Q: What does rVV10 give for a 2D sheet of TaSTe (space group R3m) (4-layer stack)?
A: The cleavage energy Ecl is 0.49 J m⁻².

Task: estimate the DFT (LDA) result for a 2D sheet of ZrTiN2Cl2 (space group P2/m) (layer count 1) (remark: doubtful: it includes the strain energy of another functional's geometry).
Answer: cleavage energy Ecl 0.20 J m⁻²